DFT results

## VSe₂H, two-dimensional crystal
HSE06+D3 results
a-axis lattice constant: 3.207 Å
distance between the outermost atomic planes: 3.332 Å